Relaxed structures from a DFT study of the asymmetric 52.2° grain boundary (5 -11 3)/(-5 -9 7) (Σ31) in fcc Cu

They can include metastable forms and reference structures, such as a clean host or a free molecule. Learned potentials proposed many of the starting structures, and made any amorphous part.

A form of the boundary (Cu210), relaxed in r2SCAN:
210
Lattice="8.7585 0 -0.0024 0.7299 9.0869 0.0033 2.0455 2.5262 30.6" pbc="T T T"
Cu 0.725 5.741 0.145
Cu 5.104 5.741 0.145
Cu 1.459 8.147 0.436
Cu 5.838 8.147 0.436
Cu 1.464 1.468 0.735
Cu 5.843 1.468 0.735
Cu 2.184 3.875 1.021
Cu 6.563 3.875 1.021
Cu 2.913 6.263 1.282
Cu 7.293 6.263 1.282
Cu 3.66 8.665 1.555
Cu 8.039 8.665 1.555
Cu 3.661 2.01 1.842
Cu 8.04 2.01 1.842
Cu 4.37 4.416 2.165
Cu 8.749 4.416 2.165
Cu 0.732 6.797 2.454
Cu 5.111 6.797 2.454
Cu 1.479 9.188 2.747
Cu 5.858 9.188 2.747
Cu 1.45 2.523 3.041
Cu 5.829 2.523 3.041
Cu 2.164 4.921 3.343
Cu 6.543 4.921 3.343
Cu 2.936 7.288 3.552
Cu 7.315 7.288 3.552
Cu 2.962 0.668 3.777
Cu 7.341 0.668 3.777
Cu 3.654 3.075 4.138
Cu 8.033 3.075 4.138
Cu 4.359 5.459 4.512
Cu 8.738 5.459 4.512
Cu 5.155 7.817 4.813
Cu 9.534 7.817 4.813
Cu 0.699 1.162 5.083
Cu 5.078 1.162 5.083
Cu 1.423 3.564 5.385
Cu 5.803 3.564 5.386
Cu 2.995 8.457 5.639
Cu 7.375 8.457 5.639
Cu 2.149 5.927 5.682
Cu 6.529 5.927 5.682
Cu 2.908 1.719 6.021
Cu 7.287 1.719 6.021
Cu 3.639 4.046 6.447
Cu 8.018 4.046 6.447
Cu 4.268 6.453 6.896
Cu 8.647 6.453 6.896
Cu 1.996 7.586 7.481
Cu 6.376 7.586 7.481
Cu 4.315 8.926 7.584
Cu 8.695 8.926 7.584
Cu 1.354 1.041 7.759
Cu 5.733 1.041 7.759
Cu 1.392 3.59 8.027
Cu 5.772 3.59 8.027
Cu 3.586 2.316 8.208
Cu 7.966 2.316 8.208
Cu 3.548 4.779 8.715
Cu 7.927 4.779 8.715
Cu 1.355 5.913 9.011
Cu 5.734 5.913 9.011
Cu 3.595 7.203 9.294
Cu 7.974 7.203 9.294
Cu 1.379 8.465 9.625
Cu 5.759 8.465 9.625
Cu 3.567 9.685 9.852
Cu 7.947 9.685 9.852
Cu 5.048 1.842 10.097
Cu 9.427 1.842 10.097
Cu 2.808 3.078 10.399
Cu 7.187 3.078 10.399
Cu 5.021 4.262 10.672
Cu 9.4 4.262 10.672
Cu 2.838 5.52 11.007
Cu 7.218 5.52 11.007
Cu 5.04 6.741 11.299
Cu 9.419 6.741 11.299
Cu 2.855 7.983 11.588
Cu 7.234 7.983 11.588
Cu 5.032 9.221 11.871
Cu 9.411 9.221 11.871
Cu 2.106 1.365 12.131
Cu 6.485 1.365 12.131
Cu 4.29 2.59 12.41
Cu 8.669 2.59 12.41
Cu 2.102 3.821 12.705
Cu 6.482 3.821 12.705
Cu 4.302 5.046 12.997
Cu 8.681 5.046 12.997
Cu 2.117 6.281 13.302
Cu 6.496 6.281 13.302
Cu 4.31 7.511 13.587
Cu 8.689 7.511 13.587
Cu 2.116 8.747 13.874
Cu 6.496 8.747 13.874
Cu 4.301 9.976 14.154
Cu 8.68 9.976 14.154
Cu 1.378 2.119 14.429
Cu 5.757 2.119 14.429
Cu 3.567 3.351 14.716
Cu 7.946 3.351 14.716
Cu 1.381 4.58 15.005
Cu 5.76 4.58 15.005
Cu 3.573 5.812 15.3
Cu 7.952 5.812 15.3
Cu 5.766 7.045 15.594
Cu 10.145 7.045 15.594
Cu 3.579 8.274 15.883
Cu 7.959 8.274 15.883
Cu 5.768 9.505 16.171
Cu 10.148 9.505 16.171
Cu 2.846 1.649 16.446
Cu 7.225 1.649 16.446
Cu 5.03 2.878 16.726
Cu 9.409 2.878 16.726
Cu 2.837 4.114 17.013
Cu 7.216 4.114 17.013
Cu 5.029 5.344 17.298
Cu 9.409 5.343 17.298
Cu 2.844 6.579 17.603
Cu 7.223 6.579 17.603
Cu 5.044 7.804 17.895
Cu 9.423 7.804 17.895
Cu 2.856 9.035 18.189
Cu 7.236 9.035 18.19
Cu 5.04 10.26 18.468
Cu 9.42 10.26 18.468
Cu 2.114 2.404 18.729
Cu 6.493 2.404 18.729
Cu 4.292 3.642 19.012
Cu 8.671 3.642 19.012
Cu 2.107 4.884 19.3
Cu 6.486 4.884 19.3
Cu 4.308 6.105 19.593
Cu 8.687 6.105 19.593
Cu 2.125 7.363 19.927
Cu 6.505 7.363 19.927
Cu 4.339 8.547 20.201
Cu 8.718 8.547 20.201
Cu 2.099 9.783 20.502
Cu 6.478 9.783 20.502
Cu 3.579 1.94 20.748
Cu 7.958 1.94 20.748
Cu 5.767 3.16 20.975
Cu 10.146 3.16 20.974
Cu 3.551 4.422 21.305
Cu 7.931 4.422 21.305
Cu 5.791 5.712 21.588
Cu 10.171 5.712 21.588
Cu 3.598 6.846 21.885
Cu 7.978 6.846 21.885
Cu 3.56 9.309 22.391
Cu 7.939 9.309 22.391
Cu 5.754 8.035 22.573
Cu 10.133 8.035 22.573
Cu 5.793 10.584 22.841
Cu 10.172 10.584 22.84
Cu 2.831 2.699 23.015
Cu 7.21 2.699 23.015
Cu 5.15 4.039 23.119
Cu 9.529 4.039 23.119
Cu 2.879 5.172 23.703
Cu 7.258 5.172 23.703
Cu 3.507 7.579 24.152
Cu 7.887 7.579 24.152
Cu 4.238 9.906 24.579
Cu 8.618 9.906 24.579
Cu 4.997 5.698 24.917
Cu 9.376 5.698 24.917
Cu 4.151 3.168 24.961
Cu 8.53 3.168 24.961
Cu 5.723 8.061 25.214
Cu 10.102 8.061 25.214
Cu 6.448 10.463 25.516
Cu 10.827 10.463 25.517
Cu 1.991 3.808 25.787
Cu 6.37 3.808 25.787
Cu 2.788 6.166 26.088
Cu 7.167 6.166 26.088
Cu 3.493 8.55 26.462
Cu 7.872 8.55 26.462
Cu 4.184 10.956 26.823
Cu 8.564 10.956 26.823
Cu 4.211 4.337 27.048
Cu 8.59 4.337 27.048
Cu 4.982 6.704 27.257
Cu 9.361 6.704 27.257
Cu 5.696 9.102 27.558
Cu 10.075 9.102 27.558
Cu 5.667 2.437 27.853
Cu 10.046 2.437 27.853
Cu 6.415 4.828 28.146
Cu 10.794 4.828 28.146
Cu 2.777 7.209 28.435
Cu 7.156 7.209 28.435
Cu 3.486 9.615 28.758
Cu 7.865 9.615 28.758
Cu 3.487 2.96 29.044
Cu 7.866 2.96 29.044
Cu 4.233 5.362 29.317
Cu 8.612 5.362 29.317
Cu 4.963 7.75 29.578
Cu 9.342 7.75 29.578
Cu 5.682 10.157 29.865
Cu 10.061 10.157 29.865
Cu 5.687 3.478 30.164
Cu 10.066 3.478 30.164
Cu 6.421 5.884 30.454
Cu 10.8 5.884 30.454

A form of the boundary (Cu216), relaxed in r2SCAN:
216
Lattice="8.7585 0 0.0007 0.7299 9.0869 -0.0044 0.9546 0.7271 31.417" pbc="T T T"
Cu 2.915 5.752 0.154
Cu 7.294 5.752 0.154
Cu 3.644 8.156 0.437
Cu 8.023 8.156 0.437
Cu 3.657 1.464 0.707
Cu 8.037 1.464 0.707
Cu 4.388 3.868 0.999
Cu 8.767 3.868 0.999
Cu 0.723 6.278 1.312
Cu 5.102 6.278 1.312
Cu 1.448 8.672 1.589
Cu 5.827 8.672 1.589
Cu 1.468 1.982 1.849
Cu 5.847 1.982 1.849
Cu 2.203 4.398 2.139
Cu 6.582 4.398 2.138
Cu 2.913 6.82 2.456
Cu 7.292 6.82 2.456
Cu 2.911 0.12 2.734
Cu 7.29 0.12 2.734
Cu 3.665 2.512 3.001
Cu 8.044 2.512 3.001
Cu 4.39 4.923 3.31
Cu 8.77 4.923 3.31
Cu 0.704 7.338 3.642
Cu 5.083 7.338 3.642
Cu 0.721 0.626 3.877
Cu 5.1 0.626 3.877
Cu 1.489 3.034 4.111
Cu 5.868 3.034 4.111
Cu 2.208 5.473 4.416
Cu 6.587 5.473 4.416
Cu 2.889 7.889 4.781
Cu 7.268 7.889 4.78
Cu 2.938 1.157 5.038
Cu 7.318 1.157 5.037
Cu 3.685 3.537 5.305
Cu 8.064 3.537 5.304
Cu 4.359 5.98 5.635
Cu 8.738 5.98 5.634
Cu 5.04 8.391 6.038
Cu 9.42 8.391 6.037
Cu 0.779 1.659 6.104
Cu 5.158 1.66 6.103
Cu 1.52 4.128 6.32
Cu 5.899 4.127 6.32
Cu 2.168 6.539 6.716
Cu 6.548 6.539 6.715
Cu 2.851 8.93 7.119
Cu 7.231 8.931 7.118
Cu 3.03 2.084 7.394
Cu 7.409 2.085 7.394
Cu 3.634 4.548 7.605
Cu 8.014 4.549 7.605
Cu 4.249 6.917 8.05
Cu 8.629 6.918 8.048
Cu 0.859 2.833 8.162
Cu 5.238 2.832 8.162
Cu 1.5 5.189 8.579
Cu 5.88 5.189 8.579
Cu 2.082 7.627 8.994
Cu 6.461 7.628 8.993
Cu 4.497 9.146 9.012
Cu 8.877 9.147 9.01
Cu 1.597 1.039 9.511
Cu 5.976 1.039 9.51
Cu 3.683 2.395 9.882
Cu 8.062 2.395 9.882
Cu 3.735 4.909 10.155
Cu 8.114 4.909 10.155
Cu 1.551 3.561 10.309
Cu 5.93 3.561 10.309
Cu 1.533 6.058 10.79
Cu 5.913 6.058 10.789
Cu 3.772 7.34 10.796
Cu 8.152 7.341 10.795
Cu 1.542 8.527 11.235
Cu 5.921 8.527 11.234
Cu 3.035 0.662 11.521
Cu 7.414 0.662 11.521
Cu 0.845 1.862 11.869
Cu 5.225 1.862 11.868
Cu 3.069 3.148 12.167
Cu 7.448 3.148 12.167
Cu 0.835 4.372 12.467
Cu 5.214 4.372 12.466
Cu 3.058 5.611 12.64
Cu 7.438 5.612 12.639
Cu 5.195 6.853 12.982
Cu 9.574 6.853 12.982
Cu 3.023 8.061 13.211
Cu 7.402 8.061 13.21
Cu 5.215 9.29 13.561
Cu 9.594 9.29 13.561
Cu 2.319 1.431 13.846
Cu 6.699 1.431 13.846
Cu 4.512 2.663 14.166
Cu 8.891 2.663 14.166
Cu 2.322 3.906 14.432
Cu 6.701 3.906 14.432
Cu 4.488 5.139 14.711
Cu 8.867 5.139 14.711
Cu 2.295 6.369 14.958
Cu 6.674 6.369 14.957
Cu 4.471 7.603 15.267
Cu 8.85 7.603 15.267
Cu 2.3 8.826 15.544
Cu 6.68 8.826 15.544
Cu 3.766 0.973 15.874
Cu 8.145 0.973 15.874
Cu 1.596 2.195 16.15
Cu 5.975 2.195 16.15
Cu 3.771 3.43 16.46
Cu 8.151 3.43 16.46
Cu 1.579 4.659 16.706
Cu 5.958 4.66 16.707
Cu 3.745 5.892 16.985
Cu 8.124 5.893 16.985
Cu 1.554 7.135 17.251
Cu 5.933 7.135 17.251
Cu 3.747 8.367 17.571
Cu 8.126 8.367 17.571
Cu 0.851 0.509 17.856
Cu 5.231 0.509 17.856
Cu 3.043 1.738 18.207
Cu 7.423 1.738 18.207
Cu 0.871 2.946 18.435
Cu 5.25 2.946 18.435
Cu 3.008 4.187 18.778
Cu 7.387 4.187 18.778
Cu 5.231 5.426 18.951
Cu 9.611 5.426 18.95
Cu 2.998 6.65 19.251
Cu 7.377 6.651 19.251
Cu 5.221 7.936 19.549
Cu 9.6 7.936 19.548
Cu 3.031 9.137 19.896
Cu 7.41 9.137 19.896
Cu 4.525 1.272 20.183
Cu 8.904 1.272 20.182
Cu 2.294 2.458 20.623
Cu 6.674 2.458 20.622
Cu 4.533 3.74 20.629
Cu 8.912 3.74 20.628
Cu 4.515 6.238 21.109
Cu 8.895 6.238 21.108
Cu 2.332 4.89 21.262
Cu 6.711 4.89 21.262
Cu 2.383 7.404 21.536
Cu 6.763 7.404 21.536
Cu 4.47 8.76 21.907
Cu 8.849 8.76 21.907
Cu 1.568 0.652 22.407
Cu 5.948 0.652 22.406
Cu 3.984 2.171 22.424
Cu 8.364 2.171 22.423
Cu 4.566 4.61 22.838
Cu 8.945 4.609 22.838
Cu 5.208 6.966 23.256
Cu 9.587 6.966 23.256
Cu 1.817 2.88 23.369
Cu 6.196 2.881 23.368
Cu 2.432 5.25 23.813
Cu 6.812 5.25 23.812
Cu 3.036 7.714 24.023
Cu 7.416 7.715 24.023
Cu 3.215 0.868 24.299
Cu 7.595 0.868 24.299
Cu 3.898 3.259 24.702
Cu 8.277 3.259 24.702
Cu 4.546 5.671 25.097
Cu 8.926 5.671 25.097
Cu 5.287 8.139 25.314
Cu 9.667 8.139 25.314
Cu 1.026 1.408 25.38
Cu 5.406 1.408 25.379
Cu 1.708 3.819 25.783
Cu 6.087 3.819 25.783
Cu 2.381 6.261 26.113
Cu 6.761 6.261 26.113
Cu 3.128 8.642 26.38
Cu 7.507 8.642 26.38
Cu 3.178 1.91 26.637
Cu 7.557 1.91 26.637
Cu 3.859 4.326 27.001
Cu 8.238 4.326 27.001
Cu 4.578 6.764 27.306
Cu 8.957 6.764 27.306
Cu 5.346 9.173 27.541
Cu 9.725 9.173 27.541
Cu 5.362 2.461 27.775
Cu 9.741 2.461 27.775
Cu 1.676 4.875 28.107
Cu 6.055 4.875 28.107
Cu 2.401 7.287 28.416
Cu 6.781 7.287 28.416
Cu 3.156 9.678 28.683
Cu 7.535 9.678 28.683
Cu 3.153 2.979 28.961
Cu 7.533 2.979 28.961
Cu 3.864 5.401 29.279
Cu 8.243 5.401 29.279
Cu 4.598 7.817 29.568
Cu 8.978 7.817 29.568
Cu 4.619 1.127 29.828
Cu 8.998 1.127 29.828
Cu 5.343 3.521 30.106
Cu 9.723 3.521 30.106
Cu 1.679 5.931 30.418
Cu 6.058 5.931 30.418
Cu 2.409 8.334 30.71
Cu 6.788 8.334 30.71
Cu 2.423 1.643 30.98
Cu 6.802 1.643 30.98
Cu 3.152 4.047 31.263
Cu 7.531 4.047 31.263
